Simulation summary

* La4CSe3 [P2/c]: r²SCAN+rVV10 ρλ figure of merit along the worst transport axis 42.1 ×10⁻¹⁶ Ω m²
* VFe₂Ni₅ [Fmm2]: DFT (r2SCAN) ρλ figure of merit along the worst transport axis 16.6 ×10⁻¹⁶ Ω m², degree of spin polarization of the current 18 %
* ordered PdSn₀.₅Ge₀.₅ [Pmc2₁]: DFT (r2SCAN) ρλ figure of merit along the worst transport axis 23.3 ×10⁻¹⁶ Ω m²
* Ta₄Mo [I4/m]: DFT (r2SCAN) ρλ figure of merit along the worst transport axis 8.81 ×10⁻¹⁶ Ω m²
* Y₂Pt₇Ga₁₂ [P6̄]: DFT (r2SCAN) ρλ figure of merit along the worst transport axis 72.7 ×10⁻¹⁶ Ω m²
* W3Cr13 [Amm2]: DFT (r2SCAN) ρλ figure of merit along the worst transport axis 43.7 ×10⁻¹⁶ Ω m², degree of spin polarization of the current 17 %
* Mg8Ir2Ag [C2/m]: DFT (r2SCAN) ρλ figure of merit along the worst transport axis 17.8 ×10⁻¹⁶ Ω m²
* CaYMg [P4/nmm]: DFT (r2SCAN) ρλ figure of merit along the worst transport axis 206 ×10⁻¹⁶ Ω m²
* TaRh₅Zn₄ [P4/mmm]: DFT (r2SCAN) ρλ figure of merit along the worst transport axis 24.1 ×10⁻¹⁶ Ω m²
* Ca₂Pd₆Bi [C2/m]: DFT (r2SCAN) ρλ figure of merit along the worst transport axis 21.3 ×10⁻¹⁶ Ω m²
* Zr₅BN₄ [I4/m]: DFT (r2SCAN) ρλ figure of merit along the worst transport axis 14.9 ×10⁻¹⁶ Ω m²
* Ni6GaSi [P4/mmm]: DFT (r2SCAN) ρλ figure of merit along the worst transport axis 18.0 ×10⁻¹⁶ Ω m², degree of spin polarization of the current -3 %
* Ca2Cu15Ga2 [R-3m]: DFT (r2SCAN) ρλ figure of merit along the worst transport axis 12.6 ×10⁻¹⁶ Ω m²
* SrCuVSe₃ [P2₁/m]: DFT (r2SCAN) ρλ figure of merit along the worst transport axis 261 ×10⁻¹⁶ Ω m², degree of spin polarization of the current 100 %
* MoRh [P4/mmm]: DFT (r2SCAN) ρλ figure of merit along the worst transport axis 7.83 ×10⁻¹⁶ Ω m²
* YPd₄CuSn₂ [R3̄m]: DFT (r2SCAN) ρλ figure of merit along the worst transport axis 21.2 ×10⁻¹⁶ Ω m²